First-principles data

aqueous [WO(C6H6O7)(OH)(H2O)] (octahedral, doublet, ligand bound by 1 alcohol OH and 2 carboxyl O, protonated at carboxyl O and coordinated alcohol O; ligand, in any protonation state: citrate) was studied in B3LYP-D4/C-PCM with 12 explicit outer waters, where its average bond distance between W and the carboxyl O of the ligand equals 2.042 angstrom, its mean W–OH bond length to the ligand's alcohol group equals 2.335 angstrom, its average W=O bond length equals 1.722 angstrom, its d_avg(W–OH) equals 1.948 angstrom, its mean W–O(water) bond distance equals 2.056 angstrom and its no. of H-bonds donated to outer H₂O equals 4.